{"formula": "As₄Ga₃In", "sg": "Pm", "case": "neutral As-on-In antisite, 32 atoms per supercell, pure elements as reference", "xc": "r²SCAN+rVV10", "formation enthalpy [eV]": 1.97}
{"formula": "As₄Ga₃In₄Sb₃", "sg": "Cm", "case": "neutral Sb vacancy (site 2 of 3), 42 atoms per supercell, pure elements as reference", "xc": "PET-MAD-S 1.6+D3(BJ) (machine-learned potential)", "formation enthalpy [eV]": 1.42}